Simulation summary

rev-vdW-DF2//r2SCAN+rVV10 predicts that Si2H6 on the bare GaAs(110) surface (intact molecule, surface coverage 0.74 nm^-2) (remark: the same calculation in r2SCAN+rVV10 missed its lab check) has an E_slab+ads − E_slab − E_ads,free of -0.52 eV.
HSE gives near-interface H interstitial in the o-HfO2(100)/a-Al2O3 stack (3.6 Å from interface 1 in a-Al2O3, bonded to 1 O for q = +1 and to 2 Al for q = -1) (remark: one site in one model) a net spin polarization N↑ − N↓ in charge state -1 of 0.00 μ_B, a nearest-neighbour distance of the H atom (H–Al), q = -1 of 1.577 Å and an IAO atomic charge of H for the defect in charge state -1 of -0.29 e.